Simulation summary

ordered SrBr0.5I1.5 (P3m1, trigonal) by PBE+D3(BJ) => mean electron effective mass 0.73 m_e
MgSnO2 (P4mm, tetragonal) by rev-vdW-DF2 => mean electron effective mass 0.64 m_e
WSSe, free-standing 2D crystal, uniaxial ΔL/L0 = +2% along the in-plane direction orthogonal to a shortest lattice vector by GFN1-xTB (tight binding) => mean electron effective mass 0.43 m_e
Bi2Te2Se, sheet, +0.75% biaxial strain in its plane by DFT-LDA => mean electron effective mass 0.08 m_e
W2MoO9 (Cmmm), +2% uniaxial strain along [100] by DFT (PBE) (remark: doubtful: the gap is so narrow that the bands may be inverted) => mean electron effective mass 0.23 m_e
Cd4SSeTe2 (Pm), at 1 GPa by PBE+D3 => mean electron effective mass 0.06 m_e
ScCuS2 (P3m1, trigonal) by PBE+U => mean electron effective mass 0.87 m_e
ordered AlP0.5As0.5 (Cm, monoclinic), constrained to the Ga2PAs lattice by r2SCAN meta-GGA (remark: doubtful) => mean electron effective mass 0.32 m_e
Pb3SO6 (Cmcm, orthorhombic) by DFT-LDA => mean electron effective mass 0.73 m_e
rhombohedral KNbO3 (R3m, rhombohedral), (0001) plane strained biaxially by +1.6% by r2SCAN meta-GGA => mean electron effective mass 0.97 m_e
Ca2PbHf3O9 (P4/mmm, tetragonal) by DFT (PBE) => mean electron effective mass 0.76 m_e
ZrSiO4 (P21) by DFT (PBEsol) => mean electron effective mass 1.25 m_e
ordered BaZr0.5Ti0.5O3 (P4/mmm, tetragonal), +1% uniaxial deformation along [001] by DFT (PBEsol) => mean electron effective mass 0.60 m_e
rhombohedral BiFeO3, (0001) plane strained biaxially by +1.5% by TPSS => mean electron effective mass 5.13 m_e
NaLaHf2O6 (I-42m) by DFT (PBE) (remark: doubtful) => mean electron effective mass 1.03 m_e
ordered In0.25Sc0.25Al0.5N (P-42m, tetragonal) by DFT (PBE) => mean electron effective mass 0.26 m_e